Simulation summary

Within r²SCAN, the neutral oxygen vacancy in Gd5O12Ru2 (space group C2/m, #12) (site 4i at 0.0 0 0.69, O-rich) is found to have a formation enthalpy of 3.68 eV.

A neutral Te vacancy in YCrTeO6 (space group P-31c) (Te-rich) was studied in r2SCAN+U, where its formation enthalpy equals 7.12 eV.

The neutral chromium vacancy in CrIr3 (space group Pm-3m, #221) (Cr-rich) was studied in r²SCAN, where its formation enthalpy equals 3.22 eV.

The neutral oxygen vacancy in O4WZn (space group C2/c, #15) (site 8f at 0.23 0.46 0.26, O-rich) was studied in r2SCAN+rVV10, where its formation enthalpy equals 5.12 eV.

Within r²SCAN, the neutral nitrogen vacancy in antiperovskite Mn3NSn (space group Pm-3m, #221) (N-rich) is found to have a formation enthalpy of 1.99 eV.

The neutral platinum vacancy in C15 Pt2Sr (Pt-rich) was studied in r²SCAN, where its formation enthalpy equals 2.14 eV.

The neutral phosphorus vacancy in ErP4Sm2Y (space group P2/m, #10) (site 2n at 0.26 0.5 0.25, P-rich) was studied in r²SCAN, where its formation enthalpy equals 3.38 eV.

The neutral oxygen vacancy in IrO4Ta (space group I41md, #109) (site 8b at 0 0.21 0.26, O-rich) was studied in r²SCAN, where its formation enthalpy equals 4.10 eV.

Within r²SCAN, the neutral carbon vacancy in CN3Zr4 (space group Pm-3m, #221) (C-rich) is found to have a formation enthalpy of 1.35 eV.

Within r²SCAN, a neutral Ti vacancy in Ti4CN3 (space group P2/c) (site 4g at 0.25 0.37 0.49, Ti-rich) is found to have a formation enthalpy of 4.11 eV.

Within r²SCAN, a neutral Sr vacancy in SrCa2LaPt (space group P4/mmm) (Sr-rich) is found to have a formation enthalpy of 0.98 eV.

The neutral oxygen vacancy in C2H6BaN8O4 (space group C2/c, #15) (site 8f at 0.01 0.25 0.57, O-rich) was studied in r2SCAN+rVV10, where its formation enthalpy equals 3.58 eV.

The neutral germanium vacancy in BaGePd (space group P213, #198) (Ge-rich) was studied in r²SCAN, where its formation enthalpy equals 2.77 eV.

Within r²SCAN, the neutral chromium vacancy in BaCrO4 (space group Pnma, #62) (Cr-rich) is found to have a formation enthalpy of 10.27 eV.

Within r²SCAN, a neutral Ba vacancy in Ba3Nb5O15 (space group P4/mbm) (site 2a at 0 0 0, Ba-rich) is found to have a formation enthalpy of 4.28 eV.

The neutral lanthanum vacancy in C2CoLa (space group Cc, #9) (La-rich) was studied in r²SCAN, where its formation enthalpy equals 4.80 eV.